Calculations on a neutral Li interstitial defect (Li_i) in BSF in #38 (24-atom simulation cell) with r2SCAN+D3(BJ) (remark: doubtful: the moment doesn't fit the electron count, so bands are partly filled on this k-mesh) yield a total spin moment per cell of 0.594 Bohr magnetons and a maximum atom-resolved spin moment of 0.051 Bohr magnetons.